Computed values

| Crystal | Space group | Case | Functional | Calculated widest gap near the Fermi level [eV] | Calculated gap between filled and empty levels [eV] |
|---|---|---|---|---|---|
| Cu2TeBr6 | R-3 | neutral Cu vacancy, 36-atom cell | r²SCAN+D3(BJ) | 1.544 | 0.000 |